DFT results

With PBE0, we obtain for Ge₂TeSe (space group R3m, #160) (-3% biaxial strain in the (0001) plane, other dimensions held) a calculated bandgap energy of 0.5 eV.
With PBEsol+D3(BJ), we obtain for Ag₂CuSn (space group P2₁/m, #11) (remark: doubtful: it includes the strain energy of another functional's geometry) an E_f of 0.0 eV atom⁻¹.
With DFT (PBEsol), we obtain for 24R-silicon carbide (+1.5% biaxial strain in the (0001) plane, other dimensions held) an E_strain of 8.444 meV/atom and a ⟨σ∥⟩ (tension positive) of 8.516 GPa.
With MACE-MPA-0 (machine-learned potential), we obtain for TaMo3N4 (space group P-3m1) a C44 of 167.6 GPa, a Poisson's ratio (Voigt–Reuss–Hill average) of 0.305, a longitudinal sound velocity vl (polycrystalline) of 7.930 km/s, a polycrystalline transverse sound velocity of 4.197 km/s and a Debye temperature ΘD from the average sound velocity of 643.9 K.